Calculated properties

## monoclinic Cu2SiS3 in Cc, no spin
r2SCAN results
bulk modulus: 89 GPa